Formula	Method	Thermal trap depth (1st electron) [eV]	First-electron relaxation energy [eV]	Binding energy (BE) [eV]
threefold oxygen vacancy next to the dopant in La-doped HfO2 at Δμ(O) = −4.4 eV	VASP (HSE06 single points, Freysoldt)	1.97	1.05	1.15